With r²SCAN, we obtain for orthorhombic ZrPdAl2 (space group No. 63) a Wulff shape elongation of 1.03, a flatness of the minimum-surface-energy crystal shape of 1.12, an area fraction of the dominant facet family in the Wulff shape of 30 %, an area-weighted mean surface energy from the Wulff construction of 1.775 J/m2, a formation energy of a 5-nanometer particle of -0.527 eV per atom and a sphericity of the Wulff shape of 0.96.
With r²SCAN+rVV10, we obtain for the orthorhombic YCoAl2 (010) surface (space group No. 63) (nonmagnetic calculation) a work function Φ of 2.74 eV.
Calculations on tetragonal Mn5Ga2Ge (space group No. 139) with r²SCAN yield a calculated density of 7.20 g/cm^3, a decomposition energy ΔEd (compound minus competing phases) of 17 meV/atom, a crystal binding energy relative to isolated atoms of 3.39 eV per atom and a total density of states (TDOS) at EF of 0.52 per eV per atom.
With HSE06, we obtain for trigonal Ca3Mg2Au2P4 (space group No. 164) a formation energy per atom of -1.00 eV per atom.
With r²SCAN, we obtain for the half-Heusler MgAuSn (100) surface a work function Φ of 4.28 eV.
With r²SCAN+U, we obtain for triclinic SrMn2(PO4)2 (space group No. 2) a shear modulus G of 30 GPa and an E-modulus of 80 GPa.
Calculations on LaIn3S6 (space group P21/m) with r²SCAN yield a shear modulus G of 28 GPa and an E-modulus of 74 GPa.
With r²SCAN+rVV10, we obtain for the (110) surface of Ho2Mn2O7 (space group Fd-3m) (remark: 4f levels left out) a χ (semilocal DFT) of 4.39 eV and an ionization energy (IE) calculated with a semilocal XC functional of 6.23 eV.
With PBEsol, we obtain for orthorhombic Ag2GeO3 (space group No. 19) a calculated direct band gap of 0.26 eV.
With r²SCAN, we obtain for tetragonal NdCu4Al8 (space group No. 139) a formation energy per atom of -0.34 eV per atom.
With r²SCAN, we obtain for the orthorhombic YMg10Ag2 (113) surface (space group No. 69) a surface energy σ of 0.94 J/m2.
With r²SCAN+rVV10, we obtain for neutral V_Cd in tetragonal Mg3CdS4 (space group No. 115) (in the cadmium-rich limit) an E_f of 4.69 eV.
With HSEsol, we obtain for monoclinic Cs12Pb11GaBr24Cl12 (space group No. 8) (remark: the magnetic order is undecided) a magnetization M of 0.02 Bohr magnetons per atom.
Calculations on orthorhombic Sm3GaO6 (space group No. 36) with HSE06 (remark: 4f levels left out) yield a calculated direct band gap of 5.45 eV and a bandgap calculated with spin–orbit coupling (SOC) of 5.29 eV.
Calculations on tetragonal LaNiSb2 (space group No. 129) with r²SCAN+rVV10 yield a formation energy per atom of -0.86 eV per atom.
With r²SCAN, we obtain for trigonal Mg24NiB8N24 (space group No. 156) (nonmagnetic calculation) a formation energy per atom of -0.96 eV per atom.
With r²SCAN, we obtain for tetragonal Co2Be (space group No. 139) a calculated density of 7.48 g/cm^3, a decomposition energy ΔEd (compound minus competing phases) of 12 meV/atom, a crystal binding energy relative to isolated atoms of 4.52 eV per atom and a total density of states (TDOS) at EF of 0.49 per eV per atom.
Calculations on ZnVB4C16N16 (space group P-3m1) with HSE06 yield a calculated E_gap of 3.16 eV.
With r²SCAN, we obtain for olivine-type Mg2GeS4 a calculated density of 2.88 g/cm^3, a decomposition energy ΔEd (compound minus competing phases) of -38 meV/atom and a crystal binding energy relative to isolated atoms of 3.89 eV per atom.
Calculations on the tetragonal ZrNiBC (001) surface (space group No. 129) with r²SCAN yield an adsorption energy of CO calculated with the r²SCAN functional of -1.17 eV.
With r²SCAN, we obtain for monoclinic Ca7ZnV8O16 (space group No. 12) a formation energy per atom of -2.60 eV per atom.
Calculations on monoclinic Rb2ZnGeTe4 (space group No. 15) with HSE06 yield a calculated E_gap of 1.25 eV.
With r²SCAN, we obtain for the tetragonal Hf2N (111) surface (space group No. 136) a H adsorption energy (r2SCAN) of -1.36 eV.
With r²SCAN+rVV10, we obtain for the rhombohedral Sc2SnS (10-14) surface (space group No. 166) a work function Φ of 3.84 eV.
With HSE06, we obtain for Sc2Ge2O7 (space group P-1) a calculated E_gap of 5.71 eV.
Calculations on monoclinic Ba3CaPb2O8 (space group No. 6) with DD-r²SCANH with spin-orbit coupling yield a minimum direct energy gap less the fundamental gap with the dielectric-dependent hybrid DD-r²SCANH of 0.13 eV.
With r²SCAN+rVV10, we obtain for rhombohedral Li4CuAgGe2 (space group No. 166) a shear modulus G of 40 GPa and an E-modulus of 97 GPa.
With r²SCAN, we obtain for trigonal NaLiTiF6 (space group No. 163) a magnetization M of 0.00 Bohr magnetons per atom.
Calculations on the tetragonal Y2ZrN3 (001) surface (space group No. 139) with r²SCAN (remark: on (001), N next to Y, H to N and Y) yield a kinetic barrier to dissociation of surface-bound NH3 with the r2SCAN meta-GGA of 0.64 eV and a r²SCAN transition state energy for dissociative chemisorption of NH3 of -0.136 eV.
With r²SCAN, we obtain for hexagonal Hf2ZnAl3 (space group No. 194) a mean atomic volume of 16.8 Å³ per atom.
Calculations on the rhombohedral Ba8La15RhO32 (11-20) surface (space group No. 166) with r²SCAN (remark: may be polar) yield a surface energy σ of 0.93 J/m2.
With r²SCAN, we obtain for rhombohedral UNbC2 (space group No. 166) a magnetization M of 0.00 Bohr magnetons per atom.